HISS + transition-state theory with a kT/h prefactor gives the •Si≡O3 defect near the interface of SiO₂ on Si-strained Si₀.₅Ge₀.₅(001) (3.6 Å into the amorphous SiO2 from interface 2, total charge 0, reaction: Si-H + H′2 → Si-H′ + HH′) (remark: one path at one site in one model; an end point may not be fully relaxed; the same calculation in HSE06 missed its lab check) a log10 of the forward rate constant (s⁻¹) from the ZPE-corrected barrier at 125 °C of -18.8, a log10 of the forward rate constant (s⁻¹) from the ZPE-corrected barrier at 400 °C of -5.6, a log10 of the backward rate constant in s⁻¹, including ZPE correction, at 125 °C of -22.5 and a log10 of the backward rate constant in s⁻¹, including ZPE correction, at 400 °C of -7.8.